First-principles data

1. one antimony atom on an unsupported 1H-MoS₂ monolayer with two neighbouring sulfur vacancies on the upper side, where it lands from above: r²SCAN+rVV10 (remark: this method missed its lab check) z − z_mid, with z_mid the mid-plane of the sheet 2.07 Å
2. one Ga atom on free-standing monolayer GaS with one S vacancy in the upper face, where it lands from above: r²SCAN+rVV10 (remark: this method missed its lab check) z − z_mid, with z_mid the mid-plane of the sheet 3.53 Å
3. one Sn atom on a free-standing 1H-MoSe₂ sheet with a MoSe3 vacancy complex cut from the top side, three Se neighbours of the missing Mo being absent, at the transition state for passing through: r²SCAN+rVV10 (remark: the top is a crossing of two electronic states) z − z_mid, with z_mid the mid-plane of the sheet -1.20 Å, QTAIM charge of Sn 0.66 e, Hirshfeld magnetic moment of Sn 0.02 Bohr magnetons, total spin moment of the cell 0 Bohr magnetons, minimum Sn–Se distance 2.59 Å, minimum Sn–Mo distance 2.67 Å
4. one Sc atom on free-standing monolayer 1T-ZrS2 with one S vacancy in the upper face, where it lands from below: r²SCAN+rVV10 (remark: this method missed its lab check) z − z_mid, with z_mid the mid-plane of the sheet -2.47 Å
5. one nickel atom on an unsupported 1H-WS₂ monolayer with two neighbouring sulfur vacancies on the upper side, where it lands from below: r²SCAN+rVV10 (remark: this method missed its lab check) z − z_mid, with z_mid the mid-plane of the sheet -2.52 Å
6. Li adatom on a free-standing 1H-TaS₂ monolayer containing a single top-layer S vacancy, at the transition state for passing through: rev-vdW-DF2 z − z_mid, with z_mid the mid-plane of the sheet -0.27 Å, QTAIM charge of Li 0.79 e, Hirshfeld magnetic moment of Li 0.00 Bohr magnetons, total spin moment of the cell 0 Bohr magnetons, minimum Li–S distance 2.05 Å, minimum Li–Ta distance 2.27 Å
7. Ga single atom + V_S(top) in free-standing 1T-SnS₂ monolayer, where it lands from below: r²SCAN+rVV10 (remark: this method missed its lab check) z − z_mid, with z_mid the mid-plane of the sheet -3.42 Å
8. one W atom on suspended single-layer h-BN with a 21.8° tilt GB made of 5-7 rings, B-B bonded, where it lands from below: r²SCAN+rVV10 (remark: this method missed its lab check) z − z_mid, with z_mid the mid-plane of the sheet -2.24 Å